Calculated properties

Calculations on Sr2PtO2S2 (space group Imm2, No. 44) (uniaxially strained by +1% along [001], zero transverse strain) with PBEsol (remark: doubtful) yield a density of states within about 0.2 eV of the Fermi level of 0.150 states/eV per atom.
Calculations on TiCo2Hg (space group Fm-3m) with PBE (remark: doubtful) yield a density of states within about 0.2 eV of the Fermi level of 0.405 states/eV per atom.
Calculations on Pt5B (platinum boride) (space group I4/mmm, No. 139) with r2SCAN yield a density of states within about 0.2 eV of the Fermi level of 0.630 states/eV per atom.
With PBE, we obtain for the Pt-Li-Sn compound Pt3Li3Sn2 (space group Pmm2, No. 25) a density of states within about 0.2 eV of the Fermi level of 0.282 states/eV per atom.
With RPBE, we obtain for the Mo-In compound MoIn4 (space group Immm, No. 71) a density of states within about 0.2 eV of the Fermi level of 0.499 states/eV per atom, a spin polarisation near the Fermi level of -4.22 % and a largest spin moment on one atom of 1.144 μB.
Calculations on Cd2AsCl (space group P-6m2) with PBE yield a density of states within about 0.2 eV of the Fermi level of 0.272 states/eV per atom and a mean Fermi velocity of 3.760 10⁵ m/s.
With PBE, we obtain for the Ti-W-Co compound TiWCo4 (space group F-43m, No. 216) (ε_biax = +1.5% in the (111) plane) a density of states within about 0.2 eV of the Fermi level of 1.621 states/eV per atom, a spin polarisation near the Fermi level of -19.36 %, a largest spin moment on one atom of 0.597 μB, an energy relative to the unstrained cell of 7.125 meV/atom and a mean in-plane stress, positive in tension of 6.352 GPa.
Calculations on PtIrNi2Si4 (platinum iridium nickel silicide) (space group Pm, No. 6) with PBEsol yield a density of states within about 0.2 eV of the Fermi level of 0.266 states/eV per atom.
Calculations on the Co-Fe compound Co3Fe (space group Pm-3m, No. 221) with LDA (VWN) yield a density of states within about 0.2 eV of the Fermi level of 1.204 states/eV per atom, a mean Fermi velocity of 3.023 10⁵ m/s, a spin polarisation near the Fermi level of -55.37 % and a largest spin moment on one atom of 2.549 μB.
With PBEsol, we obtain for Hf2TiCrN4 (hafnium titanium chromium nitride) (space group P2/m, No. 10) (ε_biax = +3% in the (100) plane) a density of states within about 0.2 eV of the Fermi level of 0.490 states/eV per atom, a spin polarisation near the Fermi level of 2.57 % and a largest spin moment on one atom of 1.701 μB.
Calculations on Li2Ag4O3 (lithium silver oxide) (space group P-3m1, No. 164) with LDA yield a density of states within about 0.2 eV of the Fermi level of 0.450 states/eV per atom.
With r²SCAN+rVV10, we obtain for Ta2W3CN4 (space group Cm, No. 8) a density of states within about 0.2 eV of the Fermi level of 0.340 states/eV per atom.
With PBEsol, we obtain for δ-WN (space group P-6m2, No. 187) (-0.5% strain applied along the [1-100] axis) a density of states within about 0.2 eV of the Fermi level of 0.496 states/eV per atom, a mean Fermi velocity of 7.239 10⁵ m/s, an energy relative to the unstrained cell of 0.434 meV/atom and a uniaxial stress, positive in tension of -2.738 GPa.
Calculations on TaNbC2 (tantalum niobium carbide) (space group P3m1, No. 156) (in the TaNbN2 lattice) with PBEsol yield a density of states within about 0.2 eV of the Fermi level of 0.673 states/eV per atom and a mean Fermi velocity of 4.048 10⁵ m/s.
Calculations on a sheet of FeTe with PBEsol (remark: doubtful) yield a density of states within about 0.2 eV of the Fermi level of 0.496 states/eV per atom, a spin polarisation near the Fermi level of -18.47 % and a largest spin moment on one atom of 1.869 μB.
Calculations on MoN (space group C2/m) with r²SCAN+D3(BJ) (remark: doubtful: the average over energy may be far from the value at the Fermi level itself, and can even change the other way) yield a density of states within about 0.2 eV of the Fermi level of 0.469 states/eV per atom.